Simulation summary

Formula	System	Method	Remark	Minimum temperature of the ALD window, scanned from 50 to 400 °C [°C]
Rh deposition on Rh(111) by thermal ALD with sequential exposures to the amidinate Rh(Me-amd)(CO)₂ and to O₂	doses: 10 Pa for 2 s then 100 Pa for 10 s, with 5 s purges, Me-amd: N,N'-dimethylacetamidinate	a mean-field microkinetic model on rev-vdW-DF2 (worse than guessing on published processes)	this model missed its lab check; the model has no sink for the precursor's carbon, so any that stays limits growth; rests on which adsorbates are assumed to crowd each other; the precursor may go on decomposing, so the real window may end far lower; the film may be impure; near this end, deposition starts late, within 200 more cycles	300
thermal ALD of Ru on Ru(0001) from Ru(C6H6)(chd), then O2	doses: 10 Pa for 2 s then 100 Pa for 10 s, with 5 s purges, chd: 1,3-cyclohexadiene	a mean-field microkinetic model on rev-vdW-DF2 (worse than guessing on published processes)	this model missed its lab check; depends on steps whose barriers are unknown; the model has no sink for the precursor's carbon, so any that stays limits growth; rests on which adsorbates are assumed to crowd each other; the precursor may go on decomposing, so the real window may end far lower; the film may be impure	300
thermal ALD of Mo on Mo(110) in ABC cycles (A = MoHCp(CO)3, B = O₂, C = H₂)	doses: 10 Pa for 2 s then 100 Pa for 10 s then 100 Pa for 10 s, with 5 s purges	a mean-field microkinetic model on rev-vdW-DF2 (worse than guessing on published processes)	this model missed its lab check; the model has no sink for the precursor's carbon, so any that stays limits growth; saturation is unsure, as dense layers rebuild the surface; rests on which adsorbates are assumed to crowd each other; the precursor may go on decomposing, so the real window may end far lower; the film may be impure	350